Mg<sub>2</sub>PN<sub>3</sub> (100)/trigonal SiO<sub>2</sub> (10-10); r2SCAN+rVV10 with HSE06 band edges; valence offset (film less substrate) 3.88 eV; conduction offset (film less substrate) 1.17 eV
ZnSnSb<sub>2</sub> (110)/Ga<sub>4</sub>GeO<sub>8</sub> (001); r2SCAN+rVV10 with HSE06 band edges; valence offset (film less substrate) 3.30 eV; conduction offset (film less substrate) -0.589 eV
P-3m1 CaMg2Sb2(10-11) on C2/m Ca3V2O8(100); r2SCAN+rVV10 with HSE06 band edges; valence offset (film less substrate) 4.49 eV; conduction offset (film less substrate) 0.664 eV
Ho<sub>2</sub>O<sub>3</sub> (110)/RbDyO<sub>2</sub> (10-14); r2SCAN+rVV10 with HSE06 band edges (remark: 4f levels left out); valence offset (film less substrate) -0.191 eV; conduction offset (film less substrate) 0.309 eV